Calculated properties

amorphous In2O3 capped with amorphous HfO2, O vacancy with 2 N in place of 2 O beside it (charge +5; spin moment 1 μB; 0.7 Å into the amorphous In2O3 from the interface; nearest its centre are Hf at 1.1 Å, O at 1.2 Å and N at 2.1 Å) in a stack by PBEsol on HSE06 geometries (remark: atoms' shifts narrowly missed their lab check; one small model of the interface; includes a wider rearrangement of the stack; an unsure alignment; atoms move off their sites; the defect has rebonded away from its first site) → initial-state In 3d XPS shift produced by the defect at a single atomic site 2.8 Å from its center 0.94 eV, defect-induced initial-state In 3d binding-energy shift averaged over 2 atoms 2.9 Å from the defect center 0.55 eV, initial-state In 3d XPS shift produced by the defect at a single atomic site 3.2 Å from its center -0.24 eV, initial-state Hf 4f XPS shift produced by the defect at a single atomic site 3.6 Å from its center 0.25 eV, initial-state O 1s XPS shift produced by the defect at a single atomic site 3.7 Å from its center 0.44 eV, defect-induced chemical shift of the oxygen 1s binding energy (initial state, one atom, lower-valued of 2 environments at 3.9 Å from the defect centre) 0.49 eV